Calculated properties

HfN (Fm-3m), randomly distributed Ti_Hf substitutional defects, concentration 24% on the hafnium sublattice, 12.0 per 100 sites overall, frozen ions, orientationally averaged by r²SCAN + Kubo-Greenwood on PBEsol geometries (remark: not checked against measurements; the extrapolation to zero broadening is over 20% unsure) => residual (zero-temperature) resistivity 9.7 μΩ cm, residual resistivity per unit defect concentration 0.81 μΩ cm per % of sites